First-principles data

HSE06 on r²SCAN geometries run on fluorine-doped α-Ga2O3 (R-3c), 4.17% O-site substitution, 2.6×10²¹ cm⁻³, periodically doped with neutral impurities, r2SCAN cell parameters from before doping, excluding SOC (remark: not checked against measurements) finished: band velocity at the Fermi surface normalized to the undoped band's (corrected for the dopant array's band folding) = 1.04, retained spectral weight (unfolded band, Fermi surface) = 97 %, F-projected weight of the band at EF = 1.5 %, fraction of the band on the replaced host atom prior to doping, at the Fermi surface = 2.0 %
HSE06 on r²SCAN geometries run on boron-doped In2O3 (Ia-3) with [B_In] = 1.9×10²¹ cm⁻³ (6.25% of that sublattice), charge-neutral periodic doping, site bonded to 6 oxygen atoms, cell fixed to the undoped r2SCAN lattice, dopant site symmetry 1, no spin-orbit interaction (remark: not checked against measurements; another form is close in energy, and other methods may prefer it) finished: v_doped/v_undoped (conduction band velocity, supercell folding corrected, at the filling level for one electron per dopant) = 0.97, unfolded CB spectral weight at EF assuming 1 e⁻ per dopant = 87 %, B contribution to the conduction band at the energy reached by filling it with one electron per dopant = 0.6 %, replaced-atom character of the undoped conduction band at the energy corresponding to a filling of one electron per dopant = 3.2 %
r2SCAN run on Si-doped AlAs (F-43m, 6.8×10²⁰ cm⁻³, 3.12% of Al sites substituted), periodically doped with neutral impurities, r2SCAN cell parameters from before doping, excluding SOC (remark: not checked against measurements) finished: band velocity at the Fermi surface normalized to the undoped band's (corrected for the dopant array's band folding) = 0.90, retained spectral weight (unfolded band, Fermi surface) = 85 %, Si-projected weight of the band at EF = 10 %, fraction of the band on the replaced host atom prior to doping, at the Fermi surface = 1.8 %
LAK on r²SCAN+rVV10 geometries run on 2H-WS2 (space group P63/mmc) doped with 2.3×10²¹ cm⁻³ iodine occupying 6.25% of the sulfur sites, bulk layered structure, periodically repeated neutral impurities, r2SCAN+rVV10 lattice of the pure host, spin-orbit coupling not included (remark: not checked against measurements) finished: band velocity at the Fermi surface normalized to the undoped band's (corrected for the dopant array's band folding) = 1.1, retained spectral weight (unfolded band, Fermi surface) = 80 %, I-projected weight of the band at EF = 6.2 %, fraction of the band on the replaced host atom prior to doping, at the Fermi surface = 2.6 %
TASK on r²SCAN geometries run on Al-doped MgZnO2 (Pmc2₁), 12.5% Al_Zn, 2.6×10²¹ cm⁻³, atomically ordered alloy, neutral dopants on a regular lattice, r2SCAN cell of the dopant-free crystal, SOC off (remark: not checked against measurements) finished: band velocity at the Fermi surface normalized to the undoped band's (corrected for the dopant array's band folding) = 0.99, retained spectral weight (unfolded band, Fermi surface) = 97 %, Al-projected weight of the band at EF = 1.3 %, fraction of the band on the replaced host atom prior to doping, at the Fermi surface = 4.3 %
TASK on r²SCAN geometries run on Fd-3m diamond containing 5.5×10²¹ cm⁻³ of substitutional As (3.12% of all C sites), periodically doped with neutral impurities, r2SCAN cell parameters from before doping, excluding SOC (remark: not checked against measurements) finished: band velocity at the Fermi surface normalized to the undoped band's (corrected for the dopant array's band folding) = 0.96, retained spectral weight (unfolded band, Fermi surface) = 93 %, As-projected weight of the band at EF = 14 %, fraction of the band on the replaced host atom prior to doping, at the Fermi surface = 3.1 %
HSE06 on r²SCAN geometries run on BAs (F-43m) with a substitutional magnesium concentration of 2.3×10²¹ cm⁻³ (6.25% of the boron sublattice), periodically doped with neutral impurities, r2SCAN cell parameters from before doping, excluding SOC (remark: not checked against measurements; the mass is rough, as the band is strongly mixed) finished: band velocity at the Fermi surface normalized to the undoped band's (corrected for the dopant array's band folding) = 0.90
r²SCAN on r²SCAN+rVV10 geometries run on 2H-WSe2 (P63/mmc) with Cl on 1% of the Se sites (3.2×10²⁰ cm⁻³), bulk layered crystal, periodic array of neutral dopants, at the undoped r2SCAN+rVV10 lattice, no spin-orbit coupling (remark: not checked against measurements) finished: band velocity at the Fermi surface normalized to the undoped band's (corrected for the dopant array's band folding) = 0.84, retained spectral weight (unfolded band, Fermi surface) = 76 %, Cl-projected weight of the band at EF = 2.4 %, fraction of the band on the replaced host atom prior to doping, at the Fermi surface = 0.3 %
r2SCAN run on GaN (P63mc) with Sb on 6.25% of the N sites (2.7×10²¹ cm⁻³), periodic array of neutral dopants, at the undoped r2SCAN lattice, no spin-orbit coupling (remark: not checked against measurements) finished: v_doped/v_undoped (conduction band velocity, supercell folding corrected, at the filling level for one electron per dopant) = 0.95, unfolded CB spectral weight at EF assuming 1 e⁻ per dopant = 56 %, Sb contribution to the conduction band at the energy reached by filling it with one electron per dopant = 0.7 %, replaced-atom character of the undoped conduction band at the energy corresponding to a filling of one electron per dopant = 4.1 %
r2SCAN run on O-doped Si (Fd-3m, 7.7×10²⁰ cm⁻³, 1.56 at.% substitutional O), periodic impurities in the neutral charge state, lattice vectors from r2SCAN before doping, defect point group C2v, SOC off (remark: not checked against measurements) finished: v_doped/v_undoped (conduction band velocity, supercell folding corrected, at the filling level for one electron per dopant) = 0.94, unfolded CB spectral weight at EF assuming 1 e⁻ per dopant = 77 %, O contribution to the conduction band at the energy reached by filling it with one electron per dopant = 1.2 %, replaced-atom character of the undoped conduction band at the energy corresponding to a filling of one electron per dopant = 1.6 %
LAK on r²SCAN geometries run on GaN (P63mc) with Y on 2.78% of the Ga sites (1.2×10²¹ cm⁻³), periodic array of neutral dopants, at the undoped r2SCAN lattice, no spin-orbit coupling (remark: not checked against measurements) finished: v_doped/v_undoped (conduction band velocity, supercell folding corrected, at the filling level for one electron per dopant) = 0.99, unfolded CB spectral weight at EF assuming 1 e⁻ per dopant = 96 %, Y contribution to the conduction band at the energy reached by filling it with one electron per dopant = 1.2 %, replaced-atom character of the undoped conduction band at the energy corresponding to a filling of one electron per dopant = 1.0 %
TASK on r²SCAN geometries run on ZnO (P63mc) at a doping level of 1.2×10²¹ cm⁻³ (2.78% substitution of Zn by As), periodic array of neutral dopants, undoped r2SCAN lattice, site symmetry m, no SOC (remark: not checked against measurements; another form is close in energy, and other methods may prefer it) finished: band velocity at the Fermi surface normalized to the undoped band's (corrected for the dopant array's band folding) = 0.92, retained spectral weight (unfolded band, Fermi surface) = 90 %, As-projected weight of the band at EF = 2.2 %, fraction of the band on the replaced host atom prior to doping, at the Fermi surface = 1.2 %